DFT results

| compound | method | result |
|---|---|---|
| film of Pd(001) on B-type pentoxide-structured Ta2O5(110) | r²SCAN+rVV10 with HSE06 band edges | electron barrier 2.27 eV |
| F-43m ZnTe(110) on I-43m Li3NbO4(110) | r²SCAN+rVV10 | work of separation 0.434 J/m²; shortest distance across 2.04 Å; interface dipole 1.08 eV |
| Sc2O2S(0001) (P6_3/mmc)/PbS(100) (Fm-3m) | r²SCAN+rVV10 with HSE06 band edges | valence offset (film less substrate) -1.34 eV; conduction offset (film less substrate) 1.46 eV |
| junction between InP and In0.5625Ga0.4375As0.9375P0.0625, coherently strained to (001)-oriented InP | HSE06+SOC | electron barrier from the first layer into the second -0.310 eV; hole barrier from the first layer into the second -0.415 eV; calculated first layer's gap 1.38 eV; calculated second layer's gap 0.659 eV |